Computed values

r²SCAN gives the (10-11) surface of NdPt2B (P6222) (ending in Nd over NdPt) a WF of 2.49 eV. r²SCAN predicts that the (101) W5Ge3 surface (I4/mcm) (outermost layer W, subsurface Ge) has a WF of 4.57 eV.